* monoclinic HfO2 (P21/c), Ru on Hf's site, charge +2, spin 1, about C1 symmetry, nucleus: O with 1 Ru at 2.02 Å and 3 Hf at 2.19 to 2.31 Å, 2.02 Å from the atom with the most spin: r2SCAN on HSE06 geometries quadrupole coupling eQVzz/h of ¹⁷O -6.40 MHz, net spin on the atom (in its Voronoi cell) 0.056 electrons
* alpha-quartz SiO2 (P3221), N on O's site next to interstitial Cu, charge -1, spin 1/2, about C1 symmetry, nucleus: O with 2 Si at 1.60 to 1.71 Å, 2.74 Å from the atom with the most spin: r2SCAN on HSE06 geometries (remark: this charge is never the stable one) quadrupole coupling eQVzz/h of ¹⁷O -4.37 MHz, net spin on the atom (in its Voronoi cell) 0.135 electrons
* alpha-aluminium oxide (No. 167), O vacancy defect adjacent to Al-site Ge, charge -2, spin 1/2, about C1 symmetry, nucleus: O with 3 Al at 1.76 to 1.83 Å, 2.64 Å from the atom with the most spin: r2SCAN on HSE06 geometries quadrupole coupling eQVzz/h of ¹⁷O 2.70 MHz, net spin on the atom (in its Voronoi cell) 0.064 electrons